First-principles data

With r2SCAN, we obtain for Co4Hf5Li6Ti [Amm2, orthorhombic] a Ti–neighbour distance averaged over the 12 closest atoms of 2.846 Å.

With r2SCAN, we obtain for Al3Ti2Zr3 [C2, monoclinic] a Ti–neighbour distance averaged over the 12 closest atoms of 2.967 Å and a Zr–neighbour distance averaged over the 12 closest atoms of 2.995 Å.

Calculations on AlIr6Rh6Ti3 [Fmm2, orthorhombic] with r2SCAN yield a Ti–neighbour distance averaged over the 12 closest atoms of 2.711 Å.

With r2SCAN, we obtain for HfScTi4Zr2 [Amm2, orthorhombic] a Ti–neighbour distance averaged over the 12 closest atoms of 3.051 Å.

Calculations on Cu8PtTi2 [C2/m, monoclinic] with r2SCAN yield a Ti–neighbour distance averaged over the 12 closest atoms of 2.635 Å and a Pt–neighbour distance averaged over the 12 closest atoms of 2.618 Å.